Simulation summary

According to HISS, InNa₅S₄(100) (space group No. 11) (slab thickness = 13.4 Å) (remark: doubtful: it includes the strain energy of another functional's geometry) has a surface energy of 0.4 J/m^2.
At the hybrid DFT (HSE06) level, the neutral Ti vacancy (next to 8 Al and 4 Ti) in Al₄AgTi₃ (space group No. 10) (cell size N_atoms = 32) shows a density of states N(E) averaged over approximately E_F ± 0.4 eV of 0.500 states/eV per atom.
At the DFT (r2SCAN) level, neutral antisite Cr on the Rh sublattice (next to 2 Cr and 10 Rh) in Rh₈Cr (space group No. 139) (cell size N_atoms = 27) shows an average nearest-neighbor outward relaxation at the defect site of -0.015 Å and a maximum displacement of a host atom from its unrelaxed position of 0.053 Å.
At the DFT (PBEsol) level, a Ge dopant on a Si site (site 3 of 9) in ordered Sn₀.₂₅Si₀.₇₅ (space group No. 156) (sublattice concentration 1/27) shows an energy of substitution of -0.1 eV.
At the MS-PBEl level, Sn₂Mg₂Sr (space group No. 129) shows a density of states N(E) averaged over approximately E_F ± 0.2 eV of 0.188 states/eV per atom.
At the hybrid DFT (HSE06) level, the neutral Zn vacancy (site 2 of 5) in Zn₅MgO₆ (space group No. 6) (cell size N_atoms = 24) shows a theoretical largest energy gap near the Fermi level of 1.847 eV, a theoretical ε(lowest unoccupied) − ε(highest occupied) of 0.223 eV, a total magnetic moment per cell of 2 μB and a largest local magnetic moment (spin contribution) of 0.539 μB.
According to vdW-DF3-opt2, a nanosheet of ordered HfS₁.₅Se₀.₅ (space group No. 164) (2 monolayers) has a valence band maximum below the vacuum level of 6.3 eV.
According to DFT (PBEsol), the (10-10) surface of Yb3AuIn3Ge2 (space group P-62m) (18.9 Å film) has a density of states N(E) averaged over approximately E_F ± 0.2 eV of 2.721 states/eV per atom.
According to DFT (PBEsol), a neutral Hf vacancy (site 3 of 3) in Hf3Zr2VN6 (space group P4mm) (48-atom cell) (remark: not the ground state) has a density of states N(E) averaged over approximately E_F ± 0.4 eV of 0.383 states/eV per atom, a DOS spin polarization near E_F of 17.71 % and a largest local magnetic moment (spin contribution) of 0.731 μB.
According to HSE12s, Cu₂GeSTe₂ (space group No. 8) has a theoretical energy gap of 0.0 eV.
At the optB88-vdW level, CuRuCaSrO₆ (space group No. 146) (remark: doubtful: it includes the strain energy of another functional's geometry) shows a formation enthalpy of -2.0 eV atom⁻¹.
At the SevenNet-l3i5 (machine-learned potential) level, Nb5W4 (space group I4/mmm) shows a volume per atom of 17 Å³ per atom.